According to r2SCAN+rVV10, a loss peak (mostly the symmetric C-H stretch of CH3 bonded to Al) in the infrared difference spectrum (after less before, reacting groups only, field normal to the surface, 20 cm-1 line width) of the step O-AlMe(OiPr)* + H2O → O-Al(OH)(OiPr)* + CH4 (earlier: AlMe2(OiPr) monomer binds at O-H and loses Me as CH4) on amorphous InGaZnO₄ surface model (OH coverage = 6.9 nm⁻²) (simulation cell of 1.2 nm²) (remark: such values missed their lab check in r2SCAN+rVV10; one small patch, and a learned potential made the glass; the product may have lower forms) has a wave number (harmonic) of 3002 cm-1.
At the r²SCAN level, heavily magnesium-doped GaAlAs₂ (P-4m2) with 12.5% gallium-site substitution (1.4×10²¹ cm⁻³) (periodically doped ordered alloy, neutral impurities, r2SCAN cell parameters from before doping, excluding SOC) (remark: not checked against measurements) shows a number of valence-band holes per acceptor of 1.
At the PBEsol ΔSCF on HSE06 geometries level, an O atom (bonded to 1 H at 1.00 Å, 1 Ga at 2.02 Å and 2 In at 2.18 to 2.44 Å; bonded to the added H; 3.0 Å into the amorphous In3GaZn2O8 from the interface) at an O vacancy with added 2 H (charge +4; 2.1 Å into the amorphous In3GaZn2O8 from the interface) in a stack of amorphous HfO2 on amorphous In3GaZn2O8 (remark: atoms' shifts narrowly missed their lab check; one small model of the interface; includes a wider rearrangement of the stack; the passivant doesn't stay bonded at the defect) shows an O 1s binding energy shift relative to the average inside the defect-free amorphous In₃GaZn₂O₈ of 2.17 eV, an O 1s binding energy shift due to initial-state effects, relative to the line averaged over the interior of the amorphous In₃GaZn₂O₈ before the defect is introduced of 1.75 eV and an O 1s final-state shift, referenced to the mean peak position in the interior of the pristine amorphous In₃GaZn₂O₈ of 0.42 eV.
According to HSE, the In_Si-Au_Si complex in Si (charge +1, spin 1/2, about Cs symmetry, nucleus: Si with 4 Si at 2.35 to 2.36 Å, 3.73 Å from the atom with the most spin, mean of 2 alike) (remark: the isotropic part lacks core polarization) has a ²⁹Si isotropic hyperfine coupling constant of -12.1 MHz and an A_dip(²⁹Si) (A∥ = A_iso + 2A_dip) of -4.14 MHz.
At the LAK on r2SCAN geometries level, an O atom (neighbours Ga at 1.81 Å (which has 4 O), Zn at 1.88 Å (4 O), In at 2.15 Å (5 O); 3.6 Å from the defect) at an O vacancy (charge 0; the missing O was bonded to 2 In and 1 Ga; nearest metals In at 1.7 Å, Ga at 1.8 Å, In at 2.6 Å, Zn at 3.7 Å and Ga at 3.8 Å) in amorphous InGaZnO_x (In/Ga/Zn molar ratio 10/1/1) (remark: such values missed their lab check; a learned potential made the glass) shows a nuclear quadrupole coupling constant C_Q of ¹⁷O of 4.41 MHz and a η (EFG) of 0.35.
At the LAK ΔSCF on r2SCAN geometries level, a Ga atom (with a share of the trapped electrons; neighbours O at 1.88, 1.90 and 1.93 Å; nearest metal Zn at 2.41 Å; 2.97 Å from the defect) at interstitial H (charge -1; as a hydroxyl; nearest metals Ga at 2.3 Å, In at 2.6 Å, In at 2.8 Å, In at 2.8 Å and Ga at 3.0 Å) in amorphous In-Ga-Zn oxide (In:Ga:Zn = 3:1:2) (remark: not checked against measurements; a learned potential made the glass; it may ionize in a larger cell; metals trap two of the electrons, and in HSE06 such forms are almost never as stable as charge +1; without the cell's charged background, about 0.2 eV higher per unit of positive charge) shows a Ga 2p core-level shift (CLS) from the mean Ga binding energy in the pristine film of -0.83 eV.
At the RPBE level, a cluster of 4 Sb atoms on the bare NiAl(110) surface (most stable structure located, not reacted with the substrate) (remark: the same calculation in r2SCAN+rVV10 missed its lab check) shows an Eb/n relative to isolated adatoms (positive = attractive) of 0.12 eV, an adatom detachment energy (one atom, final state an isolated adatom) of 0.25 eV, an Eb = (E_slab + n E_atom − E_cluster/slab)/n of 3.10 eV and an energy required to break up into separate 2- and 2-atom clusters on the surface of 0.30 eV.
At the LDA level, wurtzite AlN co-doped with B (4.17% of cation sites) and Gd (4.17% of cation sites) (zero external stress, single Al₄₄B₂Gd₂N₄₈ SQS cell, concerted ferroelectric switching via layered hexagonal geometry) shows a switched charge density along c divided by two (Ps) of 135.3 μC/cm².
According to DD-r2SCAN, Bᵢ in c-BN (net spin moment: 0 μB for charge +1, 1 μB for charge 0, metastable defect configuration for charge 0) (remark: such values missed their lab check) has a relaxation energy in charge state +1, from the equilibrium geometry of charge state 0 of 0.91 eV, a S (q = +1, from the q = 0 geometry) of 9.3, an effective vibrational energy ħΩ of the charge +1 state along the +1/0 configuration coordinate of 91 meV, a relaxation energy in charge state 0, from the equilibrium geometry of charge state +1 of 0.58 eV, a S (q = 0, from the q = +1 geometry) of 6.3 and an effective vibrational energy ħΩ of the charge 0 state along the +1/0 configuration coordinate of 81 meV.
According to HSE, the Ga_Al-F_O complex in theta-Al₂O₃ (charge 0, spin 1/2, on the Al site with 4 O at a mean 1.77 Å and the O site with 3 Al at a mean 1.83 Å, about Cs symmetry, nucleus: Ga with 3 O at 1.87 to 1.89 Å, part of the defect and with the most spin) (remark: this charge is never the stable one; the isotropic part lacks core polarization) has an A_iso(⁶⁹Ga) of 5336 MHz and a Ga-69 dipolar hyperfine constant A_dip (A∥ = A_iso + 2A_dip) of 68.0 MHz.
At the HSE level, Wᵢ in baddeleyite-type HfO₂ (total spin moment of 1 μB in the -1 charge state and 0 μB in the -2 charge state) shows a total mass-weighted distortion ΔQ (-1/-2) of 5.84 amu^½ Å and a largest single-atom relaxation between charge states -1 and -2 of 0.33 Å.
At the PBEsol ΔSCF on r2SCAN+rVV10 geometries level, a C atom (in a molecule with no bond to the surface; bonded to O and Ru; one of 2 alike) of intact adsorbed RuCpEt(CO)2 on silanol-terminated SiO₂ (α-cristobalite, (101) face) with 4.9 single ≡Si–OH sites per nm² (surface coverage 0.61 nm⁻²) (remark: not checked against measurements) shows a core-level C 1s binding-energy shift (relative to C bonded to O and Ru in gaseous RuCpEt(CO)2) of 0.24 eV.
According to RPBE//rev-vdW-DF2, the reaction Ti(CH3)2Cp2* → Ti(CH3)Cp2* + CH3* on Si/Ti-terminated C54-TiSi2(131) (axes a < b < c) (remark: the barrier may be too low, as DFT didn't follow the whole path) has a forward activation barrier from the adsorbed reactant of 0.11 eV and an Ea,app (from the gas-phase reactant) of -0.34 eV.
At the r2SCAN with a full core hole level, an O atom (neighbours Ga at 1.89 Å (which has 4 O), Ga at 1.94 Å (4 O), Ga at 2.00 Å (6 O), Zn at 2.26 Å (5 O)) in amorphous InGaZnO_x (In/Ga/Zn molar ratio 1/4/1) (defect-free, melt-quenched sample 8, broadened by 1 eV, energy scale aligned to the experimental peak of ZnO) (remark: not checked against measurements; a learned potential made the glass) shows an O K-edge XAS peak cross-section (1st of 2 peaks) of 1.27 Mb and a peak absorption cross section at the oxygen K edge (2nd peak out of 2) of 0.93 Mb.
According to DD-r2SCAN, Ni_La in hexagonal La₂O₃ (total spin moment of 1 μB in the -2 charge state and 0 μB in the -3 charge state) (remark: it has rearranged away from the named sites; a lower electronic state was found; the carrier changes its orbital on the way; such barriers missed their lab check, and real ones can be far lower) has a height of the crossing point above the initial-state minimum in the configuration coordinate diagram, electron capture at q = -2 of 0.11 eV and an activation barrier for capture of an electron at charge -2, Marcus model of 0.07 eV.
At the r2SCAN+rVV10 level, Alᵢ in CdTe (remark: the spin is unsure; a lower state may be missing) shows a number of unpaired spins in charge state +3 of 0.0.
At the DD-r2SCAN level, a vacancy of Zn in zinc-blende ZnSe [F-43m] (in its lowest form at each charge) (remark: not checked against measurements) shows a relaxation volume in charge state 0 of 0.3 Å^3, a minimum dE_f/dε over defect orientations for biaxial tensile strain in the (001) plane, charge state 0 of -36 meV/%, a maximum dE_f/dε over defect orientations for biaxial tensile strain in the (001) plane, charge state 0 of 70 meV/%, a rate of change of the formation energy with uniaxial-stress tensile strain along [110], q = 0, lowest value over orientations of -18 meV/% and a strain derivative of the defect formation energy for uniaxial stress along [110] (tensile strain positive), charge state 0, maximum over defect orientations of 64 meV/%.
At the ωB97M-V/SMD//B3LYP-D4 level, the first intermediate species in the splitting of the Zr–O linkage of Zr(OH)₂F–OZr(OH)₃ (a molecular cluster model of ZrO₂) by H₃PO₄ attack in water (3 further explicit waters, etchant at 1 mol/L, a path on which the metal first binds the new group; at this point: with the bond whole and a new group other than water on the metal) shows a Wiberg bond order between the central Zr and the leaving O of 0.92, an IAO net charge q(Zr) of the central atom of 1.75 e and an IAO atomic charge on the departing O atom of -0.80 e.
At the HSE level, an O vacancy in amorphous In-Ga-Zn oxide (In:Ga:Zn = 2:1:3) (mean over 4 sites with 1 In + 1 Ga + 2 Zn around the O site) (remark: a learned potential made the glass; not checked against measurements) shows a minimum single-hop barrier for vacancy migration, q = +2 of 0.66 eV.
At the ωB97M-V/SMD//B3LYP-D4 level, the first transition state in the aqueous cleavage of the Si-C bond of Si(OH)3-CH2F (a cluster model of a low-k film, as made or after a plasma) by HF2⁻ (3 further explicit waters, etchant at 1 mol/L, associative path; at this point: Si-F forms and H transfer) shows a Wiberg bond order between the central Si and the leaving C of 0.73, an IAO net charge q(Si) of the central atom of 1.81 e, an IAO atomic charge on the departing C atom of -0.38 e and a Wiberg index of the developing Si···F bond of 0.20.
According to rev-vdW-DF2//r2SCAN+rVV10, the reaction Y(NMe2)2* + F* → Y vacancy + YF(NMe2)2(g) at a top Y atom (originally bonded to 3 O and 3 F) on fluorinated bixbyite Y2O3(111), with 3.1 F per nm² (1.94 nm² cell) (remark: not checked against measurements; a state may be metastable) has a desorption energy of the etching product of 6.52 eV.
According to ωB97M-V//r2SCAN+rVV10, the reaction N-H* + SiCl4 → N-SiCl3* + HCl (first ligand exchange) on β-Si₃N₄(0001) bearing 6.0 NH₂ groups and 6.0 NH groups per nm² (surface supercell of 1.50 nm²) (remark: r2SCAN+rVV10 missed its lab check on barriers; a lower path may exist) has an E_act, greatest rise from an energy minimum to a first-order saddle point of 0.22 eV, a transition state energy with respect to the isolated reactants of -0.21 eV and a reverse barrier (from the adsorbed state) of 0.24 eV.
At the GGA-PBEsol level, polar orthorhombic HfO₂ (space group Pca2_1) with 3.12% of the cations replaced by Ca and 3.12% by W (zero stress, one Hf₃₀CaWO₆₄ special quasirandom structure (SQS)) (remark: not checked against measurements) shows a theoretical E_gap (counting any defect levels) of 2.4 eV.
At the DD-PBE0 on HSE06 geometries level, the La_Zr-F_O complex in m-ZrO₂ (charge +1, spin 1/2, on the O site with 3 Zr at a mean 2.09 Å, about C1 symmetry, nucleus: Zr with 7 O at 2.03 to 2.47 Å, 2.06 Å from the atom with the most spin) (remark: a lower, rearranged state exists; the isotropic part lacks core polarization) shows an axial hyperfine parameter b of ⁹¹Zr (defined by A∥ = a + 2b) of 0.81 MHz.
According to HSE06 on r2SCAN geometries, an In atom (neighbours O at 2.08, 2.11, 2.27, 2.28, 2.28 and 2.39 Å; nearest metal Zn at 3.12 Å; 3.11 Å from the defect) at interstitial H (charge +1; as a hydroxyl; nearest metals Zn at 2.5 Å, In at 2.6 Å, In at 2.6 Å, In at 2.7 Å and In at 3.1 Å) in amorphous In-Zn oxide (In:Zn = 1:1) (remark: such values missed their lab check, which had only other elements; a learned potential made the glass; includes a lasting rearrangement of the glass; the sign means little, as η is near 1) has a nuclear quadrupole interaction constant C_Q(¹¹⁵In) of -314 MHz and a η (EFG) of 0.98.
According to binary-encounter-Bethe (BEB) theory on G0W0 levels//ωB97X-D3(BJ), gaseous SiHFClI (name: chlorofluoroiodosilane) (remark: this method missed its lab check) has a maximum of the total ionization cross section σ_ion(E) for electron collisions of 12.3 Å².
According to HSE06 on r2SCAN geometries, the perfect 0° (screw) dislocation in AlAs [F4̄3m] (Burgers vector 1/2⟨110⟩, line along ⟨110⟩, core structure: glide set, reconstructed with a double period, dipole array with cores 20 Å apart) (remark: not checked against measurements) has a dislocation energy per unit length, including core and elastic contributions of 0.826 eV/Å.
At the level of a mean-field microkinetic model on optB88-vdW//rev-vdW-DF2 (worse than guessing on published processes), thermal ALD of nickel on a Ni(111) surface from Ni(tmeda)Cl₂ (tmeda = N,N,N',N'-tetramethylethylenediamine) followed by SiH(CH₃)₃ (doses: 10 Pa for 2 s then 100 Pa for 10 s, with 5 s purges, tmeda: tetramethylethylenediamine) (remark: this model missed its lab check; the model has no sink for the precursor's carbon, so any that stays limits growth; some by-products' volatility is assumed; no growth of Ni, with solid C favoured; that may be false, as this functional puts deposition too far uphill) shows a net areal density of Ni atoms added per cycle at 100 °C of 0.00 atoms/nm² and a net areal density of Ni atoms added per cycle at 200 °C of 0.043 atoms/nm².
At the r²SCAN level, Al on the Ta site at the (112̄2) twin boundary in WC-type TaN (ground-state solute position, one solute per 0.84 nm² of boundary) shows a nearest N neighbour distance from the Al solute of 1.95 Å, a nearest Ta neighbour distance from the Al solute of 2.64 Å, a m_Hirshfeld of the Al solute of 0.02 Bohr magnetons and an atomic volume of the Al solute (Voronoi) of 15.5 Å^3.
At the HSE06 on r2SCAN+rVV10 geometries level, HfO₂:Lu (6.25 cat%) in the monoclinic P21/c phase with compensating V_O on 1.56% of sites (in-plane lattice fixed to the polar phase's (111) plane at -2% biaxial strain, most stable orientation of this phase, one Hf₃₀Lu₂O₆₃ special quasirandom structure) (remark: not checked against measurements; the monoclinic phase is strongly distorted) shows an energy referenced to the polar Pca21 film of -18.9 meV per formula unit.
At the rev-vdW-DF2 level, decomposition of adsorbed Hf(NH)F₂ to adsorbed HfF₂ and adsorbed NH on Hf/N-terminated HfN(100) shows a breaking Hf-N bond distance at the TS of 3.46 Å, an abs(ν_imag) at the TS, rigid slab of 137 cm-1, a net atomic Bader charges summed over the adsorbate in the transition state of -1.29 e and an E_ZPE(TS) − E_ZPE(IS) of -0.04 eV.
At the r²SCAN level, interstitial B paired with interstitial H in Mo [Im3̄m] (supercell of 108 sites, d(B–H) = 1.91 Å, 3 host neighbors in common, CN(B–Mo) = 6, CN(H–Mo) = 4) shows a change in relaxation volume upon pair formation of -0.3 Å^3, a largest displacement among the host lattice atoms of 0.43 Å, a net Bader charge of boron of -0.93 e, a minimum B-Mo distance of 1.99 Å, a net Bader charge of hydrogen of -0.45 e and a minimum H-Mo distance of 1.80 Å.